Crystal, Symmetry, System, Theory, Remark, Result
GeO₆Ta₂, "Cc, monoclinic", native O interstitial, r2SCAN with HSE06 band edges, -, (+2/0) charge transition level above the VBM 1.05 eV; (+2/0) charge transition level below the CBM 2.25 eV; (0/-2) charge transition level above the VBM 2.25 eV; (0/-2) charge transition level below the CBM 1.05 eV
α-PbO2-type GeO₂, -, C incorporated on the O sublattice, HSE06, further charges may be stable, (+4/+3) charge transition level above the VBM 1.60 eV; (+4/+3) charge transition level below the CBM 2.37 eV; (+3/+2) charge transition level above the VBM 1.65 eV; (+3/+2) charge transition level below the CBM 2.33 eV; (+2/+1) charge transition level above the VBM 1.93 eV; (+2/+1) charge transition level below the CBM 2.05 eV
Cd₈SeTe₇, "F4̄3m, cubic", native Te interstitial, HSE06, -, (+1/0) charge transition level above the VBM 0.26 eV; donor ionization energy (+1/0) 1.14 eV
P₂Sr₂Zn, "Cmc2₁, orthorhombic", native P interstitial, r2SCAN+rVV10 with HSE06 band edges, further charges may be stable, (+1/-1) charge transition level above the VBM 0.72 eV; (+1/-1) charge transition level below the CBM 0.82 eV
Mg2Ga2SeS4, P-3m1, interstitial H, r2SCAN+rVV10 with HSE06 band edges, -, (+1/-1) charge transition level above the VBM 0.92 eV; (+1/-1) charge transition level below the CBM 0.42 eV
karrooite (MgTi2O5), Cmcm, Nb on Ti's site, HSE06, further charges may be stable, (+1/0) charge transition level above the VBM 4.17 eV; donor ionization energy (+1/0) 0.31 eV
CsSe₃TbZn, "Cmcm, orthorhombic", Cs monovacancy, r2SCAN+rVV10 with HSE06 band edges, further charges may be stable; 4f levels left out, acceptor ionization energy (0/-1) 0.27 eV; (0/-1) charge transition level below the CBM 2.72 eV
C₂Cs₂O₄, "P2₁/c, monoclinic", "C monovacancy, 4e Wyckoff site, (x, y, z) = (0.33, 0.61, 0.67)", r2SCAN with HSE06 band edges, further charges may be stable, (+1/0) charge transition level above the VBM 1.04 eV; donor ionization energy (+1/0) 4.87 eV; acceptor ionization energy (0/-1) 2.68 eV; (0/-1) charge transition level below the CBM 3.24 eV; (-1/-2) charge transition level above the VBM 4.45 eV; (-1/-2) charge transition level below the CBM 1.46 eV
In3GaN4, Cm, interstitial H, r2SCAN with HSE06 band edges, -, (+1/0) charge transition level above the VBM 1.00 eV; donor ionization energy (+1/0) 0.01 eV
MoSe₄W, "P6̄m2, hexagonal", Nb incorporated on the Mo sublattice, HSE06, -, acceptor ionization energy (0/-1) 0.09 eV; (0/-1) charge transition level below the CBM 1.33 eV
S₃Sb₄Se₃, "P2₁/m, monoclinic", "Se monovacancy, 2e Wyckoff site, (x, y, z) = (0.82, 0.25, 0.71)", DD-RSH-CAM, further charges may be stable, (+2/0) charge transition level above the VBM 1.09 eV; (+2/0) charge transition level below the CBM 0.43 eV
palmierite-type Ba₃O₈P₂, -, "O monovacancy, Wyckoff position 18h (0.15, 0.85, 0.57)", HSE06, further charges may be stable, (+2/0) charge transition level above the VBM 3.12 eV; (+2/0) charge transition level below the CBM 3.88 eV
Bi₃In₅S₁₂, "C2/m, monoclinic", native In interstitial, r2SCAN with HSE06 band edges, further charges may be stable, (+3/+1) charge transition level above the VBM 1.17 eV; (+3/+1) charge transition level below the CBM 0.92 eV
CaCuSb, "P6₃/mmc, hexagonal", Ca-on-Cu antisite, HSE06, -, (+1/0) charge transition level above the VBM 0.28 eV; donor ionization energy (+1/0) 0.01 eV
inverse spinel Zn2SnO4, Imma, "Cl on O's site, site 8h at 0 0.02 0.23", HSE06, -, (+1/0) charge transition level above the VBM 2.79 eV; donor ionization energy (+1/0) 0.03 eV
Be2Ge2AsP3, C2, Al on Be's site, HSE06, -, (+1/0) charge transition level above the VBM 1.44 eV; donor ionization energy (+1/0) 0.04 eV